crystal & symmetry & case & measured & method & remark & net magnetic moment [μB/atom] \\
\hline
Lu2ScNi2 & P4/mbm & - & - & GGA-PBE & - & 0.00 \\
Na₆NiB₄O₁₀ & P1̄ & - & - & r²SCAN & - & 0.10 \\
Ba₂SnRuO₆ & Fm3̄m & - & - & RPBE & - & 0.27 \\
VO2 & - & sheet, on the lattice of WO2 & - & PBE+U & - & 0.33 \\
Na₃VF₇ & P4/mbm & - & - & PBE+U & - & 0.09 \\
LaFeO₃ & R3m & - & LaFeO3 (orthorhombic perovskite, Pnma): saturation moment per atom 0.0088 μB (single crystal, in a saturating field, weak ferromagnetic moment of canted antiferromagnet) & HSE & - & 0.00 \\
MnFePtCo₅ & Pmmm & ε = -3.6% along [001], all other strain components zero & - & GGA-PBEsol & doubtful & 1.28 \\
ordered Ni₃Ga₀.₅Al₀.₅ & P4/mmm & (001) in-plane biaxial strain of +1% & - & GGA-PBEsol & - & 0.18 \\
MnO2 & P42nm & at 4 GPa & - & r²SCAN & - & 0.00 \\
sarcopside-type Ni₃P₂O₈ & - & - & - & LDA+U & - & 0.46 \\
NiO & P63mc & on the lattice of ZnO & - & GGA-PBE & - & 1.00 \\
ordered Ni₂Sn₀.₅Ge₀.₅O₄ & F4̄3m & - & - & r²SCAN & - & 0.00 \\
CoPtAl2 & P3m1 & - & - & DFT-LDA & - & 0.26 \\
ThFe2 & Fd-3m & - & - & r2SCAN+rVV10 & - & 1.24 \\
La₂Ru₃Fe₃Si₄ & P2/m & - & - & GGA-PBE & - & 0.35 \\
LiAg₃Rh₂O₆ & C2/m & +3% uniaxial deformation along [001] & - & GGA-PBE & doubtful: the smearing may have much effect on the result & 0.17 \\
CrMoC₂ & R3̄m & P = 9 GPa & - & GGA-PBEsol & - & 0.41 \\
TiCrN₂ & P2/m & +3% [001]/[010] shear strain & - & GGA-PBEsol & - & 0.54 \\
GdB₃C₃ & R3m & - & - & GGA-PBEsol & - & 1.00 \\
Pb₂FeNbO₆ & P4/mmm & in the Ba₂FeNbO₆ lattice & - & GGA-PBEsol & - & 0.41 \\
TiPtTe4 & P2/m & - & - & PBE+D3(BJ) & - & 0.04 \\
MnFeCo₄Ni₂ & P3m1 & (0001) in-plane biaxial strain of -2% & - & WC & - & 1.05 \\
BiCoO₂S & Pmm2 & P = 1.5 GPa & - & rev-vdW-DF2 & - & 0.00 \\
Pb2TiMnO6 & P4/mmm & - & - & DFT-LDA & - & 0.30 \\